Calculated properties

r2SCAN meta-GGA predicts that MnPdCu2 [Pmmn, orthorhombic] has a closest Cu–Cu contact distance of 2.62 angstrom, a nearest-neighbour bond length d(Pd–Cu) of 2.62 angstrom and a nearest-neighbour bond length d(Mn–Pd) of 2.64 angstrom.